First-principles data

At the SCAN+rVV10 level, B2 InPd shows a density of electronic states g(E) within roughly 0.2 eV on either side of the Fermi level of 0.307 states/eV per atom and a mean carrier speed at the Fermi energy of 11.21 10⁵ m/s.
At the r²SCAN level, CMoSiTi (R3m) (under an applied pressure of 3 GPa) shows an a of 3.054 Å, a cell parameter along the c axis of 19.08 Å, a calculated density of 5.944 g cm⁻³, a mean distance to the closest neighbouring atom of 2.236 Å, a minimum first-shell distance around Mo of 2.114 Å and a distance from molybdenum to the furthest atom in its first coordination sphere of 2.114 Å.
According to SevenNet-l3i5 (machine-learned potential), Hg2SSe2Te2Zn3 (P1) (P1 ordering, 54% unlike pairs) has a formation energy from the elements of -0.42 eV/atom.
According to r²SCAN, BaPbHf2O6 (Pmm2) (+6.75% shear strain between [001] and [010]) has an E(ε) − E(0) of 15.72 meV/atom and a shear stress τ of 5.199 GPa.
According to r²SCAN, Na2PbI4 (Imma) (Imma order with 46% unlike pairs) has an energy relative to the Cmmm ordering of 38.97 meV/atom.
According to PET-MAD-S 1.6 (machine-learned potential), Cu6Ta7 (R-3m) has a G_VRH of 81.96 GPa, an isotropic Young's modulus in the Voigt–Reuss–Hill (VRH) scheme of 211.7 GPa, a C11 of 295.3 GPa, a C12 of 137.6 GPa, a C13 of 93.25 GPa and a C33 of 287.7 GPa.
At the HSE06 level, CoNi12Au3 (P4/mmm) (on the lattice of CoNi12Cu3) (remark: doubtful: the cell isn't fully relaxed) shows a magnetic moment of 0.75 μB per atom.
At the PBEsol level, S2SbSc4 (Cmcm) (under biaxial strain of -3% in the (001) plane) shows a calculated VBM–CBM gap of 0.00 eV.